Task: estimate the the study of adsorption in HSE06+D4 (starting from r2SCAN's structures) result for the (021) surface plane of TiCu3 intermetallic [No. 59].
Answer: adsorption energy of H by HSE06+D4 -0.89 eV

Task: estimate the a hydrogen-like model (on r2SCAN's band mass) result for interstitial Si in In4Sn3O12 [P-1] (remark: a hydrogen-like estimate).
Answer: defect's donor level, below the conduction-band bottom 0.01 eV and defect's deepest level, from the nearer band edge 0.16 eV

Task: estimate the r2SCAN result for the (10-10) surface of ReRu3 [P63/mmc].
Answer: work function 4.70 eV

Task: estimate the r2SCAN result for the (120) surface plane of Sm2Ta3O8S2 [No. 58] (remark: may be polar).
Answer: surface energy 1.17 J/m²

Q: What does r2SCAN give for a neutral Mg vacancy in Mg5SeS4 [R-3m]?
A: The change of the net moment by a vacancy is 0.07 μB.

Q: What does r2SCAN give for a neutral vacancy on the Al sublattice in Sr6La2Al5Ta3O24 [No. 166] (Al-rich regime)?
A: The formation energy is 12.37 eV.

Task: estimate the PBEsol result for Y4Ga2N [I4/mmm].
Answer: density 5.35 g/cm³, energy above competing phases 98 meV/atom and states at Fermi level 0.48 per eV per atom

Task: estimate the PBEsol result for NbCoGe [Pnma].
Answer: density 9.05 g/cm³, energy above competing phases 31 meV/atom and states at Fermi level 0.29 per eV per atom

Task: estimate the HSEsol result for CuBe2GaTe4 (copper beryllium gallium telluride) [No. 121].
Answer: magnetic moment 0.00 μB per atom

Task: estimate the r2SCAN result for Ti3N (titanium nitride) [No. 167].
Answer: density 4.76 g/cm³, energy above competing phases 27 meV/atom, cohesive energy 5.77 eV/atom and states at Fermi level 0.75 per eV per atom

Q: What does r2SCAN give for Sc4SeS4 [No. 87] (wavelength: 633, thickness: 10)?
A: The contrast of the reflectance between polarisations at 633 nm is 0 points.

Q: What does r2SCAN+rVV10 give for HfSe3 (hafnium selenide) [No. 11]?
A: The barrier to sliding is 2.73 meV/Å² and the barrier to sliding, at the harder gap if there are two is 2.73 meV/Å².